First-principles data

bare monoclinic ZrO2(-111), surface Zr atom (bonded to 6 O, and to I of the adsorbate; 1.3 Å below the adsorbate-free surface's top heavy atom) beside reacted HI (split into I (on Zr) and H (on O)), coverage 0.75 per nm² | r2SCAN+rVV10 (remark: other products may be lower) | shortest Zr-O bond distance: 2.06 angstrom | longest Zr–O bond length: 2.23 angstrom | Zr–I bond length to the adsorbate: 3.00 angstrom